Computed values

Au2 Pd7 Y3 in #139 was studied in r²SCAN, where its computed band gap equals 0.0 eV.
Within HSE, spinel magnesium gallium oxide in #227 is found to have a computed band gap of 5.1 eV.
Within HSE, GaV3O9 in C2/c is found to have a computed band gap of 4.0 eV.
Ag3 S4 Sb1 in #31 was studied in HSE, where its computed band gap equals 1.2 eV.
Within HSE, Ac1 K1 S2 in #227 is found to have a computed band gap of 3.6 eV.
Co1 Li3 Mn4 Ni4 Si4 in #215 was studied in r²SCAN, where its computed band gap equals 0.0 eV.
Within r²SCAN, N1 Os1 V3 in #221 is found to have a computed band gap of 0.0 eV.
MgB2Se4 in I-4 was studied in HSE, where its computed band gap equals 3.4 eV.
titanium(IV) oxide in #12 was studied in HSE, where its computed band gap equals 4.5 eV. Experiment gives TiO2 (phase not stated) a band gap of 3.0 eV (298 K).
B1 C1 F4 N1 O3 in #8 was studied in HSE, where its computed band gap equals 4.5 eV.
Within r²SCAN, Cd4 S3 Te1 in #115 is found to have a computed band gap of 1.0 eV.
Within HSE, potassium trifluorostannate(II) in #62 is found to have a computed band gap of 4.9 eV.